HSE06@PBE run on zinc selenide (P4/nmm, No. 129), nanosheet, 4 ML finished: calculated band gap = 2.65 eV [experimental value: bulk ZnSe (zincblende, F-43m): band gap = 2.67 eV]
r2SCAN+D3(BJ)-ATM run on NbSe2 (P63/mmc), sheet, 4 layers finished: density of states within about 0.2 eV of the Fermi energy = 0.885 states/eV per atom
DFT-PBE run on ordered Hf1.5Ti0.5CN (P4mm, No. 99), neutral V_N center (next to 2 Hf and 4 Ti), 32-atom host supercell, chemical potentials taken from the elemental phases finished: defect formation enthalpy ΔH_f = 2.51 eV
DFT-PBEsol run on WNb3O8 (C2/m, No. 12) finished: average nearest-neighbor distance around Nb (CN = 6) = 2.048 Å
PET-MAD-S 1.6 (machine-learned potential) run on ordered W0.5Mo0.5Ge0.5Si1.5(010) surface (Amm2, No. 38), 9.1 Å thin film finished: surface energy per unit area = 1.98 J m-2
DFT-PBE run on ordered BiSbTe2.5Se0.5 (P1, No. 1), neutral V_Bi center (next to 2 Se and 4 Te), 30-site supercell finished: mean outward NN displacement Δr around the defect = 0.178 Å, displacement d_max of the most displaced host atom = 0.697 Å
DFT-PBE run on In4Ba, (100) thin film, ~7 Å thick, outermost In replaced by Li (remark: doubtful) finished: density of states within about 0.2 eV of the Fermi energy = 0.668 states/eV per atom
PET-OMat-S+D3(BJ) (machine-learned potential) run on ordered MgSn0.5Si0.5N2 (Pc, No. 7) finished: volume per atom = 12.2 Å³ per atom